DFT results

| compound | space group | functional | average Bader charge of Nb [e] | average Bader charge of V [e] | average Bader charge of W [e] |
|---|---|---|---|---|---|
| Nb2V2W3 | C2/m, No. 12 | r²SCAN | 0.51 | 0.56 | -0.71 |